Simulation summary

At the r²SCAN with hybrid band edges level, the a-Y0.8Ca0.2O1.4/GaN interface (remark: a learned potential made the glass; this method failed a lab check: barrier for electrons) shows a conduction-band offset ΔE_c (barrier for electrons) of 1.399 eV.